DFT results

Compound & Space group & Functional & Result \\
\hline
La₁₂Fe₆Bi & Im3̄ & r2SCAN meta-GGA & density of states at the Fermi level with spin-orbit coupling 0.83 per eV per atom \\
YPt₅Al₂ & I4/mmm & r2SCAN meta-GGA & density of states at the Fermi level with spin-orbit coupling 0.20 per eV per atom; E_coh with spin-orbit coupling 5.72 eV per atom \\
Hf3ZrAu2 & P4mm & r2SCAN meta-GGA & density of states at the Fermi level with spin-orbit coupling 0.33 per eV per atom \\
Pt₇Ga₂Sn & I4/mmm & r2SCAN meta-GGA & density of states at the Fermi level with spin-orbit coupling 0.27 per eV per atom \\
TmPtSn & P-62m & r2SCAN meta-GGA & density of states at the Fermi level with spin-orbit coupling 0.29 per eV per atom \\
Rb₂MnSc₂Te₆ & C2/m & r²SCAN+rVV10 & density of states at the Fermi level with spin-orbit coupling 0.28 per eV per atom \\
HfZnGa & P6₃/mmc & r2SCAN meta-GGA & density of states at the Fermi level with spin-orbit coupling 0.32 per eV per atom \\
Ag₂CuUCl₈ & P2/m & r²SCAN+rVV10 & density of states at the Fermi level with spin-orbit coupling 0.29 per eV per atom \\
MgHfZr₂ & P4/mmm & r2SCAN meta-GGA & density of states at the Fermi level with spin-orbit coupling 0.94 per eV per atom; E_coh with spin-orbit coupling 4.73 eV per atom \\
Ba₂Au₄Zn₃Sn & P4̄m2 & r2SCAN meta-GGA & density of states at the Fermi level with spin-orbit coupling 0.37 per eV per atom \\
Y₄US₇ & Cm & r2SCAN meta-GGA & density of states at the Fermi level with spin-orbit coupling 0.10 per eV per atom \\
Rh5PdSn3 & P63/mcm & r2SCAN meta-GGA & density of states at the Fermi level with spin-orbit coupling 0.86 per eV per atom \\